DFT results

- L12 Pd₃Au (space group Pm-3m): r2SCAN crystal density 13.78 g/cm^3, ⟨dNN⟩ 2.802 Å, lattice parameter a 3.962 Å, mean interatomic distance between gold and its 12 nearest neighbouring atoms 2.802 Å, mean interatomic distance between palladium and its 12 nearest neighbouring atoms 2.802 Å
- TiIrO₄ (space group Cmmm), (010) surface plane, slab thickness = 13.1 Å: SevenNet-l3i5 (machine-learned potential) E_surf 0.67 J/m^2
- Cs2PdBiAs (space group Amm2): LDA ΔEf -0.53 eV atom⁻¹
- BiSbTe₃, Cd replacing Sb (Cd(Sb)) in a sheet, 1/4 substitution: BLYP (remark: doubtful: it includes the strain energy of another functional's geometry) substitution energy 0.25 eV
- Zr₃Ru₂WSi₃ (space group Amm2): PBE ΔEf -0.84 eV atom⁻¹
- Pb₃Se₂Te (space group P2₁/m), (010) surface plane, slab thickness = 8.8 Å: PBEsol ionisation energy 4.76 eV
- fcc copper, neutral N interstitial (Nᵢ), 27-atom cell, chemical potentials of the pure elements: PET-MAD-S 1.6 (machine-learned potential) defect formation energy 2.00 eV
- MnB (manganese monoboride), (001)-oriented film, about 8 Å thick, with cobalt in place of the outermost manganese: r2SCAN average DOS within approximately ±0.2 eV of the Fermi level 0.482 states/eV per atom, spin polarization P close to the Fermi level -30.22 %, largest on-site spin moment 2.649 μB